BaPbHfZrO$_{6}$ [Pmmm, no. 47] (+3% (001) biaxial strain) was studied in GGA-PBEsol, where its calculated minimum direct energy gap equals 3.337 eV. ordered In$_{0.125}$Ga$_{0.875}$Se$_{0.875}$S$_{0.125}$ [P3m1, no. 156] was studied in PBE+D3(BJ), where its V/N equals 24.9 Å³ per atom. BaSrTi2O6 [Amm2] (+1.2% biaxial strain in the (001) plane) was studied in r2SCAN meta-GGA, where its strain energy equals 3.973 meV/atom and its mean in-plane stress (negative in compression) equals 4.170 GPa. CaTiB$_{4}$C$_{4}$ [P4/m, no. 83] was studied in GGA-PBEsol, where its electronic density of states near the Fermi level (within about 0.2 eV) equals 0.134 states/eV per atom. Within GGA-PBE, HfSnO4 [R-3m] is found to have a calculated band gap E$_{g}$ of 2.07 eV. rutile MgF$_{2}$ (+1.6% (001) biaxial strain, out-of-plane dimension fixed) was studied in GGA-PBE, where its static k value equals 5.7. Experiment gives unstrained MgF2 (P42/mnm) a static permittivity of 5 (bulk value). ordered WSe$_{1.75}$Te$_{0.25}$ [Cm, no. 8] was studied in HSE06@PBE (remark: doubtful: the k-points may have missed a band edge, or a crossing of bands), where its calculated band gap E$_{g}$ equals 1.24 eV. Os [P63/mmc] (+2% biaxial strain in the (11-20) plane) was studied in GGA-PBEsol (remark: without LO-TO splitting), where its highest-frequency Γ mode without LO–TO splitting equals 202 cm⁻¹. Within GGA-PBEsol, the barium titanium molybdenum sulfide Ba$_{2}$TiMoS$_{6}$ [P$\bar{3}$m1, no. 164] is found to have a D$_{calc}$ of 4.660 g/cm3, an average nearest-neighbor distance of 2.604 Å, a lattice parameter a of 6.704 Å, a unit cell dimension c of 5.593 Å and a mean distance d$_{avg}$ of the 6 nearest atoms from the Mo site of 2.416 Å. Within GFN1-xTB (tight binding), Si$_{8}$C$_{5}$Ge$_{3}$ [Pm, no. 6] (5 GPa) (remark: doubtful: it relaxed to a cell whose proportions differ from the given one's by over 8%) is found to have an electronic density of states near the Fermi level (within about 0.4 eV) of 0.179 states/eV per atom. the lithium manganese copper oxide Li$_{2}$MnCu$_{2}$O$_{4}$ [Cmcm, no. 63] was studied in r2SCAN meta-GGA, where its maximum spin magnetic moment on a single atom equals 3.700 Bohr magnetons. ordered In$_{0.5}$Ga$_{0.5}$S [P4/mmm, no. 123] was studied in MACE-MPA-0 (machine-learned potential), where its V/N equals 21.0 Å³ per atom. MnFe2Pd2Ni7 [P4mm] (+2% biaxial strain in the (001) plane, other dimensions held) was studied in GGA-PBEsol, where its electronic density of states near the Fermi level (within about 0.4 eV) equals 0.829 states/eV per atom, its spin polarization near E$_{F}$ equals -44.65 %, its maximum spin magnetic moment on a single atom equals 3.543 Bohr magnetons, its strain energy equals 12.22 meV/atom and its mean in-plane stress (negative in compression) equals 8.078 GPa. Within PBEsol+D3, the indium gallium oxide InGaO$_{3}$ [R32, no. 155] (R3 configuration, 75% heteroatomic pairs) (remark: doubtful: it includes the strain energy of another functional's geometry) is found to have a total energy with respect to the R$\bar{3}$-ordered phase of 16.34 meV/atom. Within GGA-PBE, CSi$_{3}$ [P$\bar{4}$m2, no. 115] is found to have a lowest optical-branch frequency at the BZ center (negative for an imaginary mode) of 188.2 cm⁻¹. the bismuth ruthenium oxide BiRuO$_{3}$ [R3c, no. 161] was studied in MACE-MPA-0 (machine-learned potential), where its compression modulus equals 123 GPa.